First-principles data

tetragonal Nb$_{2}$Rh$_{3}$Zn (P4/mmm) was studied in HISS, where its density of states within about 0.2 eV of the Fermi level equals 0.624 states/eV per atom.